Computed values

With r2SCAN + spin-orbit coupling, we obtain for holes in lanthanum tantalum oxide (LaTa7O19) in P-6c2, #188 (remark: The holes are so heavy that they may hop rather than move in bands, which the calculation assumes) a S at carrier concentration 1e+18 cm⁻³ and T = 300 K of 722 uV/K, a S at carrier concentration 1e+19 cm⁻³ and T = 300 K of 524 uV/K, a S at carrier concentration 1e+20 cm⁻³ and T = 300 K of 328 uV/K and a S at carrier concentration 1e+21 cm⁻³ and T = 300 K of 141 uV/K. Calculations on holes in magnesium mercury telluride (MgHg3Te4) in P-43m, #215 with HSE06 + spin-orbit coupling yield a S at carrier concentration 1e+18 cm⁻³ and T = 300 K of 456 uV/K, a S at carrier concentration 1e+19 cm⁻³ and T = 300 K of 262 uV/K, a S at carrier concentration 1e+20 cm⁻³ and T = 300 K of 99 uV/K and a S at carrier concentration 1e+21 cm⁻³ and T = 300 K of 28 uV/K.